Computed values

1. Cl atom loss from gaseous TaFCl3 to form TaFCl2: PBE0-D3(BJ)//ωB97X-D3(BJ) (remark: not checked against measurements; a ground state's spin is unsure) D_0 4.33 eV
2. gas-phase dissociation GaMeCl → GaMe + Cl: PBE0-D3(BJ)//ωB97X-D3(BJ) (remark: not checked against measurements) D_0 3.02 eV
3. unimolecular gas-phase decomposition of HfCl(NH2) to HfCl + NH2: ωB97M-V//ωB97X-D3(BJ) (remark: not checked against measurements; the spin-orbit correction may lower a closed shell slightly too much) D_0 4.54 eV
4. unimolecular gas-phase decomposition of CH3CHF to CHF + CH3, parent molecule: 1-fluoroethyl radical: ωB97M-V//ωB97X-D3(BJ) (remark: not checked against measurements) D_0 3.75 eV
5. unimolecular gas-phase decomposition of Ti(OH)3 to Ti(OH)2 + OH: B2GP-PLYP-D3(BJ)//ωB97X-D3(BJ) (remark: not checked against measurements) D_0 5.06 eV
6. gas-phase dissociation Zr(iPr)(OMe)3 → Zr(OMe)3 + iPr: ωB97M-V//ωB97X-D3(BJ) (remark: not checked against measurements) D_0 2.66 eV
7. the gas-phase dissociation AsH(tBu) → AsH + tBu: PBE0-D3(BJ)//ωB97X-D3(BJ) (remark: not checked against measurements) D_0 2.14 eV
8. unimolecular gas-phase decomposition of ZrCl(OH) to ZrCl + OH: PBE0-D3(BJ)//ωB97X-D3(BJ) (remark: not checked against measurements; a ground state's spin is unsure) D_0 5.51 eV